First-principles data

formula, system, functional, Fermi contact hyperfine coupling a_iso of ¹⁷O [MHz], A_dip(¹⁷O) (A∥ = A_iso + 2A_dip) [MHz], ¹⁷O quadrupole coupling constant [MHz], atomic spin population (Voronoi partitioning) [electrons]
corundum (alumina), "defect pair of substitutional N on the O site and an Al-site vacancy, charge -3, spin 1/2, about C1 symmetry, nucleus: O with 4 Al at 1.84 to 1.99 Å, 2.62 Å from the atom with the most spin", PBEsol on HSE06 geometries, -13.8, -8.46, 1.99, 0.051